Simulation summary

With r²SCAN+D4, we obtain for Si2CN2H2 [Cmc21] a mean atomic volume of 9 Å3/atom. Calculations on rhombohedral NaSnCl3 [R3c] with HSE yield a mean atomic volume of 32 Å3/atom. With vdW-DF3-opt2, we obtain for orthorhombic IrOBr2 [Immm] a mean atomic volume of 21 Å3/atom. With r²SCAN, we obtain for orthorhombic CsN3·H2O [Pnma] a mean atomic volume of 18 Å3/atom.